Task: estimate the rev-vdW-DF2 result for the elementary step CH3CH2OH* → CH3CHOH* + H* on EtCp-covered Rh(111) (1.9 EtCp nm⁻²) (surface cell area 1.57 nm²) (remark: this method missed its lab check on clean surfaces' barriers; it binds differently on the clean surface; the clean surface's cell may differ in width).
Answer: ΔEa,app (covered − clean), with gas-phase reference states 0.18 eV

Q: What does optB88-vdW//rev-vdW-DF2 give for the reaction Ir(EtCp)(chd)* → Ir(cyclo[C(CHCH3)CHCHCHCH])(chd)* + H* on Ir(211) precovered with 1.6 (EtCp) per nm² (1.82 nm² cell, chd: 1,3-cyclohexadiene) (remark: the same calculation in rev-vdW-DF2 missed its lab check on clean surfaces' barriers; it binds differently on the clean surface; the clean surface's value is doubtful)?
A: The ΔEa,app (covered − clean), with gas-phase reference states is 2.50 eV.

Q: What does RPBE//rev-vdW-DF2 give for the reaction Si2H6* → 2 SiH3* on Si-terminated CoSi2(111) precovered with 0.7 iPr-dad per nm² (1.49 nm² cell, iPr-dad: 1,4-diisopropyl-1,4-diazabutadiene) (remark: the clean surface's cell may differ in width)?
A: The ΔEa,app (covered − clean), with gas-phase reference states is 0.04 eV.

Task: estimate the rev-vdW-DF2 result for the reaction chd* → cyclo[CH2CHCHCHCHCH]* + H* on Ru(0001) precovered with 1.3 PhEt per nm² (1.59 nm² cell, PhEt: ethylbenzene, chd: 1,3-cyclohexadiene) (remark: this method missed its lab check on clean surfaces' barriers; the clean surface's cell may differ in width; the top lies below the separated reactants or products).
Answer: ΔEa,app (covered − clean), with gas-phase reference states 0.42 eV

Q: What does r²SCAN+rVV10//rev-vdW-DF2 give for the reaction MoCp(CO)2(NO)* → MoCp(CO)2* + NO* on Mo(321) precovered with 10.8 H per nm² (1.67 nm² cell) (remark: the same calculation in rev-vdW-DF2 missed its lab check on clean surfaces' barriers; a lower path, on which other bonds change too, may exist; the clean surface's value is doubtful)?
A: The ΔEa,app (covered − clean), with gas-phase reference states is 2.01 eV.

Task: estimate the optB88-vdW//rev-vdW-DF2 result for Al(CH3)2Cl* ⟶ Al(CH3)2* + Cl* on a 8.6 nm⁻² Cl-precovered, Al-terminated Al3Ta(110) surface (surface cell area 1.4 nm²) (remark: the same calculation in rev-vdW-DF2 missed its lab check on clean surfaces' barriers; the layer has a lower arrangement that the search missed; the surface itself rearranges; the layer rearranges into a higher form than its reference, and a lower one may exist; may include a further rebuilding of the surface; the clean surface was searched harder than the layer; the clean surface's value is doubtful).
Answer: ΔEa,app (covered − clean), with gas-phase reference states 2.44 eV

Task: estimate the optB88-vdW//rev-vdW-DF2 result for the surface reaction NiCl2_ad → NiCl_ad + Cl_ad on Si-terminated NiSi2(111) in the presence of 6.1 coadsorbed I per nm² (surface cell area 1.15 nm²) (remark: the same calculation in rev-vdW-DF2 missed its lab check on clean surfaces' barriers; further bonds break past the saddle).
Answer: ΔEa,app (covered − clean), with gas-phase reference states 0.28 eV

Task: estimate the r²SCAN+rVV10//rev-vdW-DF2 result for the elementary step SiH3N(CH3)2* → N(CH3)2* + SiH3* on the Co/Si termination of CoSi(100) in the presence of 13.7 preadsorbed Si atoms/nm² (surface cell area 1.17 nm²) (remark: the same calculation in rev-vdW-DF2 missed its lab check on clean surfaces' barriers; the slab's lower magnetic state isn't used; it binds differently on the clean surface).
Answer: ΔEa,app (covered − clean), with gas-phase reference states 0.60 eV

Task: estimate the rev-vdW-DF2 result for the reaction TiCpCl3* → TiCl3* + (Cp)* on Al-terminated Al3Ti(110) precovered with 7.1 CH3 per nm² (surface cell area 1.4 nm²) (remark: this method missed its lab check on clean surfaces' barriers; the layer has a lower arrangement that the search missed; the program warned about an electronic state; the layer rearranges into a lower form than its reference; the search may have missed a lower arrangement of the layer; the layer is metastable; only an estimate, as no saddle converged; it binds differently on the clean surface; the clean surface's value is doubtful).
Answer: ΔEa,app (covered − clean), with gas-phase reference states 3.45 eV

Task: estimate the r²SCAN+rVV10//rev-vdW-DF2 result for WF6* → WF5* + F* on the Si-terminated tetragonal WSi2(112) surface with 4.8 CH3/nm² preadsorbed (surface cell area 1.24 nm²) (remark: the same calculation in rev-vdW-DF2 missed its lab check on clean surfaces' barriers; the layer rearranges into a higher form than its reference, and a lower one may exist; DFT didn't follow the whole path; it binds differently on the clean surface; the clean surface's value is doubtful).
Answer: ΔEa,app (covered − clean), with gas-phase reference states 2.73 eV